Computed values

crystal  symmetry  system  theory  remark  result  experiment
dicalcium silicate  Pbam  -  SevenNet-0 (machine-learned potential)  without LO-TO splitting  highest zone-center phonon 849 cm-1  -
CuPtF6  R-3  +2% uniaxial strain along [0001]  GGA-PBEsol  without LO-TO splitting  highest zone-center phonon 555 cm-1  -
P2Te2SeS  P-1  -  rev-vdW-DF2  -  transverse speed of sound in a polycrystal 1.656 km/s; elastic Debye temperature 182.0 K  -
ZrWGe  P-62m  on the lattice of TiWGe  GGA-PBEsol  -  computed band gap 0.0 eV  -
Sr2CaO3  P-3m1  +1% biaxial strain in the (0001) plane, other dimensions held  GGA-PBEsol  -  lowest optical phonon at the zone centre (negative if imaginary) 95.91 cm⁻¹  -
CrTiHfN3  Imm2  -  HSE  -  computed band gap 0.0 eV  -
Co2NiPt2Cu  I4/mmm  -  r²SCAN  -  density 13.89 g/cm³; mean distance to the nearest neighbour 2.561 Å; lattice constant a 3.721 Å; lattice constant c 21.77 Å; mean distance from Pt to its 12 nearest neighbours 2.619 Å; mean distance from Ni to its 12 nearest neighbours 2.591 Å  -
BaSr2In4O9  R32  -  AM05  doubtful: it includes the strain energy of another functional's geometry  energy of mixing from Ba3In4O9 and Sr3In4O9 in the R32 structure -4.412 meV/atom  -
LiTlO  R-3m  -  MACE-MPA-0+D3(BJ) (machine-learned potential)  -  elastic constant C44 6.59 GPa; Poisson's ratio (Hill average) 0.306  -
Zn4InGaO7  P63/mmc  +1% uniaxial strain along [1-100]  HSE  -  computed smallest direct gap 2.770 eV  -
PSe2  C2  -  optB88-vdW  -  computed smallest direct gap 1.322 eV  -
Mg5O2Te3  I-4m2  -  HSE  -  volume 22 Å³/atom  -
AuAgSb4  P2/m  -  GGA-PBEsol  -  lowest optical phonon at the zone centre (negative if imaginary) 58.50 cm⁻¹  -
K4AuBr2Cl  P2/m  -  HSE  -  computed band gap 3.8 eV  -
ordered InP0.2As0.4Sb0.4  Imm2  +3.6% shear strain between [100] and [001]  SCAN0  doubtful: the step to a band edge, which was taken from another method's bands, may not hold here  computed band gap 0.7 eV  -
ordered Mg0.5Cd0.25Zn0.25O  P3m1  -  PET-OMat-S (machine-learned potential)  -  volume 13 Å³/atom  -
ordered Zn0.5Cd0.5S  P-4m2  -  HSE  -  computed band gap 2.5 eV  -
TiTa2Ru  I4/mmm  -  WC  doubtful: it includes the strain energy of another functional's geometry  formation energy -0.3 eV/atom  -
2H-WS2  P63/mmc  +6.75% shear strain between [0001] and [1-100]  GFN1-xTB (tight binding)  doubtful: it relaxed to a cell whose proportions differ from the given one's by over 8%  computed smallest direct gap 2.141 eV  unstrained WS2 (P63/mmc): smallest direct gap = 1.98 eV (300 K, A exciton transition energy, exciton binding not added)
lead zirconate  P21/m  at 4 GPa  DD-RSH-CAM  -  computed smallest direct gap 4.564 eV  -
Ir7In  Fm-3m  -  r²SCAN  -  electron-phonon coupling constant λ 0.406; electrons' mean free path at 300 K 7.412 nm  -
CrPtS2  R-3m  -  LDA  -  density of states within about 0.2 eV of the Fermi level 0.791 states/eV per atom; mean Fermi velocity 3.011 10⁵ m/s; spin polarisation near the Fermi level 28.86 %; largest spin moment on one atom 0.522 μB  -
YVOSe2  C2/m  at 2.5 GPa  PBEsol+SOC  -  magnetic moment 0.4 μB/atom  -
Sc2GeSe  C2/m  -  HSEsol  -  density of states within about 0.4 eV of the Fermi level 0.154 states/eV per atom  -
ordered Cd0.75Zn0.25S0.75Te0.25  P3m1  +1.5% biaxial strain in the (0001) plane  BEEF-vdW  without LO-TO splitting  highest zone-center phonon 297 cm-1  -
Cu3AsTe2Se2  C2  +2% uniaxial strain along [001]  SevenNet-l3i5 (machine-learned potential)  without LO-TO splitting  highest zone-center phonon 195 cm-1  -
K2InScS4  P-3m1  -  GGA-PBEsol  -  elastic constant C13 26.73 GPa; elastic constant C33 89.97 GPa; elastic constant C44 26.95 GPa; Poisson's ratio (Hill average) 0.258; longitudinal speed of sound in a polycrystal 5.186 km/s; transverse speed of sound in a polycrystal 2.964 km/s  -
LiBeAs  P4/nmm  +3% biaxial strain in the (100) plane  GW (G0W0@PBE)  -  computed band gap 1.5 eV  -
SrHgIn2Ge  I4mm  -1.6% biaxial strain in the (110) plane  mBEEF  -  volume 26 Å³/atom  -
YTiCu2  P4/mmm  on the lattice of YTiRu2  r²SCAN  -  density of states within about 0.2 eV of the Fermi level 0.861 states/eV per atom; mean Fermi velocity 2.959 10⁵ m/s; spin polarisation near the Fermi level 35.74 %; largest spin moment on one atom 0.477 μB; Drude plasma energy (mean over directions) 4.116 eV; Drude plasma energy (in the basal plane) 4.468 eV  -
LaCoGa3  I4mm  on the lattice of LaCoSi3  WC  -  density of states within about 0.2 eV of the Fermi level 0.751 states/eV per atom  -
YTeBr  Pmmn  -  evGW0@PBEsol  -  computed smallest direct gap 2.636 eV  -